First-principles data

crystal, symmetry, case, functional, remark, result, observed
CoFe, Pm-3m, "(110) surface, 11.6 Å film", DFT-PBEsol, "doubtful: the cells may differ in a second way, such as a distortion that only some of them made, so their differences needn't come from the stated change", electron work function 4.94 eV, -
Ba₂N (dibarium nitride), "R-3m, no. 166", "(11-20) facet, film 4.0 angstroms in thickness", DFT-PBEsol, -, surface energy 0.47 J m⁻², -
Cl5 K1 Sn2, "Fmmm, no. 69", "Liᵢ⁰ defect, calculated in a cell of 32 atoms", DFT-PBE, -, maximum displacement of a host atom from its unrelaxed position 0.815 Å, -
ilmenite cadmium metastannate, "R-3, no. 148", "(0001) facet, film 5.0 angstroms in thickness", DFT-PBEsol, -, calculated E_g (direct) 1.983 eV, "bulk CdSnO3 (ilmenite, R-3): band gap 3.07 eV"
ilmenite-type MgSnO3, R-3, "(0001) surface, 18.8 Å film", DFT-PBEsol, -, ionisation energy 6.15 eV, -
ordered Sn₀.₅Ge₀.₅O₂, "I4₁md, no. 109", "(110) facet, film 4.7 angstroms in thickness", PBE+D3, doubtful: it includes the strain energy of another functional's geometry, surface energy 1.04 J m⁻², -
C1 N3 Ti4, "Cmmm, no. 65", "V_Ti⁰ defect (next to 1 C and 5 N), calculated in a cell of 32 atoms", DFT-PBEsol, -, "near-Fermi-level density of states (DOS, window half-width ≈ 0.4 eV) 0.306 states/eV per atom", -
TaGe₂ (tantalum digermanide), "P3₂12, no. 153", "Ta_Ge⁰ defect, calculated in a cell of 27 atoms", DFT-PBEsol, -, "near-Fermi-level density of states (DOS, window half-width ≈ 0.4 eV) 0.355 states/eV per atom", -